DFT results

formula & symmetry & case & theory & remark & result \\
\hline
GaScY$_2$N$_4$ & Cmmm & fixed Y$_2$ScInN$_4$ cell & PBE0 & - & theoretical band gap 2.35 eV \\
La$_2$MgO$_4$ & Cmce & fixed MgIn$_2$O$_4$ cell & HSE06+BSE & - & refractive index at 589 nm with excitons 2.107 \\
TaYN$_2$ & P3m1 & P3m1 site ordering, fraction of unlike pairs = 12% & r2SCAN meta-GGA & - & density of states within about 0.4 eV of the Fermi level 0.285 states/eV per atom; energy relative to the P63/mmc order 260.5 meV/atom \\
Mg2TiSiN4 & Pmn21 & +0.5% biaxial strain in the (001) plane & HSE06+BSE & - & binding energy of the lowest direct exciton 0.610 eV; refractive index at 589 nm with excitons 2.411 \\
AlIrLu & P$\bar{6}$2m & - & r2SCAN+SOC & - & volume 18.2 Å³ per atom \\
TaCu$_2$LiSeS$_3$ & Imm2 & - & TM & doubtful: it includes the strain energy of another functional's geometry & formation energy -0.73 eV per atom \\
In2Ga2PAs3 & F-43m & - & PET-OMAD-S (machine-learned potential) & - & volume 24.8 Å³ per atom \\
alpha-trilithium nitride & - & (0001) plane strained biaxially by +2.4%, remaining dimensions unchanged & DFT-LDA & - & hole mass (harmonic mean over directions) 1.331 m_e \\
Fe$_2$La$_3$N$_6$ & I4/mmm & - & SOGGA & - & magnetic moment 0.47 μB per atom \\
ZnMnSi & P4/nmm & - & MS2 & not the ground state & density of states within about 0.2 eV of the Fermi level 0.488 states/eV per atom; spin polarisation near the Fermi level -22.07 %; largest spin moment on one atom 2.118 μB \\
Zn$_2$Au$_2$Ba$_3$P$_4$ & P$\bar{3}$m1 & biaxially strained by -2% in the (0001) plane & DFT (PBEsol) & - & volume 23.2 Å³ per atom \\
CrCu$_2$Se$_4$ & C2 & - & rev-vdW-DF2 & - & volume 21.2 Å³ per atom \\